Compound	Space group	Case	Method	Computed widest gap near the Fermi level [eV]	Computed gap between filled and empty levels [eV]
GeSi11	C222	As substituting for Ge, 1 in 4	HSE06	1.022	0.000